orthorhombic ZrTaNbN<sub>3</sub> (zirconium tantalum niobium nitride) (Imm2, No. 44), +1% [100] uniaxial strain, lateral dimensions fixed | PET-OMat-S (machine-learned potential) | elastic strain energy: 1.487 meV atom⁻¹ | applied uniaxial stress (σ > 0 for tension): 4.078 GPa
rhombohedral WTeO<sub>6</sub> (R-3, No. 148), +1% (0001) biaxial strain | PET-OMat-S (machine-learned potential) | elastic strain energy: 0.908 meV atom⁻¹ | average in-plane stress (tensile positive): 1.150 GPa
tetragonal MgNa<sub>4</sub>Te<sub>2</sub>Cl<sub>2</sub> (I4/mmm, No. 139), -0.75% uniaxial deformation along [110] | SevenNet-l3i5 (machine-learned potential) | elastic strain energy: 0.133 meV atom⁻¹ | applied uniaxial stress (σ > 0 for tension): -0.219 GPa
TlInS3 (R3m), +2% biaxial strain in the (0001) plane | PBE+D3(BJ) | elastic strain energy: 6.292 meV atom⁻¹ | average in-plane stress (tensile positive): 2.242 GPa